1. TiN on 2.1 nm HfO2 and 0.5 nm SiO2, cap plane with 1 Al and 2 Zr, oxygen plane with 3 vacant, contact plane with 4 vacant, second plane with 1 C: PBEsol interface line-up with HSE06 oxide band edges Φm,eff 4.81 eV